[Boltzmann equation in r2SCAN+U] orthorhombic VKO₃ (Pbcm), temperature: 300: mean width of the phonons, as a share of their frequency, at 300 K by the Boltzmann equation in r2SCAN+U = 9.73 %